First-principles data

Calculations on an O atom (bonded to 1 Ga and 2 Zn; 3.91 Å from the defect) at interstitial H (charge +1; as a hydroxyl; nearest metals Zn at 2.4 Å, Zn at 2.4 Å, Zn at 2.4 Å, Ga at 2.4 Å and In at 2.7 Å) in InGaZnO4 (amorphous, low density, 5.53 g/cm³) with LAK on r²SCAN geometries (remark: such values missed their lab check; a learned potential made the glass) yield a nuclear quadrupole coupling constant C_Q of ¹⁷O of 4.79 MHz.